First-principles data

## Ga2Co2Sr (P4/nmm, No. 129), (100) surface, 10.4 Å thin film
DFT-PBEsol results
net magnetic moment μ: 0.12 Bohr magnetons per atom

## CuCo2Ti3 (P-3m1, No. 164), (10-10) surface, 7.2 Å thin film
DFT-PBEsol results
net magnetic moment μ: 0.00 Bohr magnetons per atom

## MnPrSi (P4/nmm, No. 129)
rev-vdW-DF2+U results
net magnetic moment μ: 1.46 Bohr magnetons per atom

## OsO2Cl2 (I4/mmm, No. 139), two-dimensional structure, 1 ML
rVV10 results
remark: doubtful
net magnetic moment μ: 0.08 Bohr magnetons per atom

## AgCo2 (P-3m1, No. 164), (10-10) surface, 6.8 Å thin film
DFT (r2SCAN) results
net magnetic moment μ: 1.25 Bohr magnetons per atom

## MnIr2Te6 (C2/m, No. 12), (010) surface, 7.9 Å thin film
DFT (r2SCAN) results
net magnetic moment μ: 0.43 Bohr magnetons per atom

## La5Mg6Sr, thin film exposing the (001) face, approx. thickness: 8 Å, orientation: {110} (parent cubic basis), substitution: Nd for outermost La
DFT-PBEsol results
net magnetic moment μ: 1.51 Bohr magnetons per atom

## Pt2CoZr, thin film exposing the (100) face, thickness ≈ 8 Å, indexed as {110} in the underlying tetragonal cell, Fe substituted for the outermost Co
hybrid DFT (HSE06) results
net magnetic moment μ: 0.51 Bohr magnetons per atom

## Ni3Fe2Hf (Imm2, No. 44)
rVV10 results
net magnetic moment μ: 0.88 Bohr magnetons per atom

## Pd7NiPtFeMn2 (Cm, No. 8)
DFT-PBEsol results
net magnetic moment μ: 1.15 Bohr magnetons per atom

## Ni4Pt (I4/m, No. 87), (110) surface, 8.0 Å thin film
hybrid DFT (HSE06) results
net magnetic moment μ: 0.85 Bohr magnetons per atom

## FeRu2Nb (P4/mmm, No. 123), (110) surface, 11.0 Å thin film
LDA (VWN) results
net magnetic moment μ: 0.92 Bohr magnetons per atom

## CrRh2Te4 (C2/m)
DFT (r2SCAN) results
net magnetic moment μ: 0.57 Bohr magnetons per atom

## NiFe (P2/m)
DFT-PBEsol results
net magnetic moment μ: 1.57 Bohr magnetons per atom
experiment: Fe0.5Ni0.5 (alloy, Fm-3m): saturation moment per atom 1.56 μB (single crystal, 300 K, disordered, volume magnetization)

## VS2 (Cmce, No. 64), two-dimensional structure, 2-layer
rev-vdW-DF2 results
net magnetic moment μ: 0.27 Bohr magnetons per atom

## W2MoCrN4 (P-62m)
DFT-PBEsol results
net magnetic moment μ: 0.01 Bohr magnetons per atom

## Cu4MnTe3Se (Cm)
DFT-PBEsol results
net magnetic moment μ: 0.34 Bohr magnetons per atom

## CoMgAs (Pnma, No. 62), (110) surface, 6.7 Å thin film
DFT-PBEsol results
net magnetic moment μ: 0.13 Bohr magnetons per atom

## NaFeF3 (Pnma), (100) surface, 11.3 Å film
DFT-PBEsol results
net magnetic moment μ: 0.80 Bohr magnetons per atom

## Ag4CoSc5 (P4/mmm, No. 123), (110) surface, 4.6 Å thin film
DFT (r2SCAN) results
remark: doubtful
net magnetic moment μ: 0.05 Bohr magnetons per atom

## LaMnFeSi2 (I-4m2)
DFT-PBEsol results
net magnetic moment μ: 0.51 Bohr magnetons per atom

## FeHfGe (I4/mmm, No. 139), (001) surface, 6.6 Å thin film
DFT (r2SCAN) results
net magnetic moment μ: 0.80 Bohr magnetons per atom

## Pd6Fe2V (Fmmm, No. 69), (010) surface, 11.2 Å thin film
DFT-PBEsol results
remark: doubtful
net magnetic moment μ: 0.64 Bohr magnetons per atom

## HfVAu4 (P4/mmm), (110) surface, 4.9 Å film
DFT-PBEsol results
net magnetic moment μ: 0.33 Bohr magnetons per atom